First-principles data

1. the fcc Rh(111) / about 15 Å of melt-quenched TiN / fcc Rh(111) junction, the lowest in energy of 3 small samples, listed from the bottom up, close-packed rows parallel, the two leads aligned: LAK + Landauer transport (remark: the same calculation in r2SCAN missed its lab check on sharp joins of pure metals; a learned potential made the glass; the film is partly ordered) AR 6.78 fΩ m², mean probability of electron backscattering at the interface 93.8 %, ballistic Landauer conductance per unit area 0.1383 ×10¹⁵ S/m²
2. the fcc Rh(001) / 6.9 N atoms per nm² / fcc Rh(001) junction, listed from the bottom up, close-packed rows parallel: LAK + Landauer transport (remark: the same calculation in r2SCAN missed its lab check on sharp joins of pure metals; an idealized interface) AR 0.506 fΩ m², mean probability of electron backscattering at the interface 54.9 %, ballistic Landauer conductance per unit area 1.085 ×10¹⁵ S/m²
3. the fcc Rh(111) / 2 atomic planes of hcp Ru(0001) / fcc Rh(111) junction, listed from the bottom up, strained by up to 0.4%, close-packed rows parallel, the two leads aligned: PBEsol + Landauer transport (remark: the same calculation in r2SCAN missed its lab check on sharp joins of pure metals; an idealized interface) AR 0.344 fΩ m², mean probability of electron backscattering at the interface 43.2 %, ballistic Landauer conductance per unit area 1.253 ×10¹⁵ S/m²
4. bcc Mo(110)/hcp Re(0001) (4 ML)/bcc Mo(110) junction, films in order from the bottom, supercell of 14/15/14 surface cells, strained ≤ 0.9% to match, close-packed rows of each film at 11° then 11° to those of the film below: LAK + Landauer transport (remark: the same calculation in r2SCAN missed its lab check on sharp joins of pure metals; an idealized interface) AR 1.41 fΩ m², mean probability of electron backscattering at the interface 61.0 %, ballistic Landauer conductance per unit area 0.4327 ×10¹⁵ S/m²
5. D513 Ni2Al3(11-20) / 7 atomic planes of Ta-terminated rock-salt TaN(111) / D513 Ni2Al3(11-20) junction, from bottom to top, 4:16:4 cell coincidence, strain no more than 2.1%, close-packed rows aligned: LAK + Landauer transport (remark: the same calculation in r2SCAN missed its lab check on sharp joins of pure metals; an idealized interface) AR 3.78 fΩ m², mean probability of electron backscattering at the interface 67.5 %, ballistic Landauer conductance per unit area 0.1785 ×10¹⁵ S/m²
6. junction of (110)-oriented bcc W with (111)-oriented fcc Rh, written bottom/top, 5:6 surface unit cells matched, mismatch strain up to 1.9%, each crystal twisted by 19° from the previous one (close-packed rows): PBEsol + Landauer transport (remark: the same calculation in r2SCAN missed its lab check; an idealized interface; a lower structure may exist) AR 1.37 fΩ m², mean electron reflection probability for incidence from the lower W 47.1 %, average reflection probability R for electrons incident from the upper Rh side 79.4 %, ballistic Landauer conductance per unit area 0.4604 ×10¹⁵ S/m²
7. fcc Ir(111) / 1 atomic plane of bcc Mo(110) / fcc Ir(111) junction, layers given from bottom to top, coincidence supercell of 15:14:15 surface cells, strain ≤ 1.4%, close-packed directions rotated by 11° then 11° from one crystal to the next, leads in twin orientation: PBEsol + spin-orbit coupling + Landauer transport (remark: the same calculation in r2SCAN missed its lab check on sharp joins of pure metals; an idealized interface; a layer is distorted or partly rebuilt) AR 0.865 fΩ m², mean probability of electron backscattering at the interface 60.9 %, ballistic Landauer conductance per unit area 0.7037 ×10¹⁵ S/m²
8. the hcp Ru(0001) / 7 atomic planes of hcp Ti(0001) / hcp Ru(0001) junction, listed from the bottom up, matched at 16:13:16 surface cells, strained by up to 1.5%, each crystal's close-packed rows turned from the last one's by 14° then 14°: PBEsol + Landauer transport (remark: the same calculation in r2SCAN missed its lab check on sharp joins of pure metals; an idealized interface) AR 2.49 fΩ m², mean probability of electron backscattering at the interface 80.6 %, ballistic Landauer conductance per unit area 0.3243 ×10¹⁵ S/m²